| crystal | system | functional | remark | ⁶⁷Zn isotropic hyperfine interaction A_iso [MHz] | axial hyperfine parameter b(⁶⁷Zn) (where A∥ = a + 2b) [MHz] |
|---|---|---|---|---|---|
| B4 ZnO | Ag_Zn-N_O complex, charge 0, spin 1, about C1 symmetry, nucleus: Zn with 3 O at 1.95 to 1.98 Å and 1 N at 1.98 Å, 1.98 Å from the atom with the most spin | PBEsol on HSE06 geometries | the ground state is unsure; the isotropic part lacks core polarization | -7.71 | 2.10 |